compound & symmetry & theory & result \\
\hline
LiCoGeO4 & Imma, No. 74 & r2SCAN+U & electrons per atom (filled shells, Co 3d) 7.2; band centre from the valence band top (filled shells, Co 3d) -1.53 eV; electrons per atom (filled shells, Ge 4s) 0.6; band centre from the valence band top (filled shells, Ge 4s) -7.33 eV; electrons per atom (filled shells, Ge 4p) 0.9; band centre from the valence band top (filled shells, Ge 4p) -4.70 eV \\
Nb6NiRu5 & C2/m, No. 12 & r2SCAN & electrons per atom (filled shells, Nb 4d) 4.1; band centre from the Fermi level (filled shells, Nb 4d) -2.81 eV; electrons per atom (filled shells, Ni 3d) 8.8; band centre from the Fermi level (filled shells, Ni 3d) -2.16 eV; electrons per atom (filled shells, Ru 4d) 7.3; band centre from the Fermi level (filled shells, Ru 4d) -2.93 eV \\
W2Mn2Fe2GaAl & P-4m2, No. 115 & r2SCAN & electrons per atom (filled shells, Ga 4s) 1.2; band centre from the Fermi level (filled shells, Ga 4s) -7.97 eV; electrons per atom (filled shells, Ga 4p) 2.7; band centre from the Fermi level (filled shells, Ga 4p) -3.88 eV; electrons per atom (filled shells, Al 3p) 2.6; band centre from the Fermi level (filled shells, Al 3p) -3.74 eV \\
Ra2VSe4 & P2_1/m, No. 11 & r2SCAN+rVV10 & electrons per atom (filled shells, V 3d) 3.7; band centre from the valence band top (filled shells, V 3d) -2.52 eV; electrons per atom (filled shells, Se 4p) 5.0; band centre from the valence band top (filled shells, Se 4p) -2.65 eV \\